{"formula": "V_O in a-In-Hf-O (In:Hf = 5:1)", "xc": "HSE06 (relaxed in HSE06)", "remark": "a learned potential made the glass; not checked against measurements; the RPA puts such levels lower in energy; leaves out sites that trap nothing; some of its traps are shallow in r2SCAN, and may ionise in a larger cell", "standard deviation over sites of the transition level (+2/0) [eV]": 0.34, "standard deviation over sites of the transition level (+2/0, after any downhill hop at each charge) [eV]": 0.33}
{"formula": "F_O in amorphous In-Ga-Zn-O (In:Ga:Zn = 3:1:2)", "xc": "DFT (r2SCAN)", "remark": "a learned potential made the glass; not checked against measurements; some sites trap no further electrons; some of its traps are shallow in r2SCAN, and may ionise in a larger cell", "standard deviation over sites of the transition level (+1/-1) [eV]": 0.38}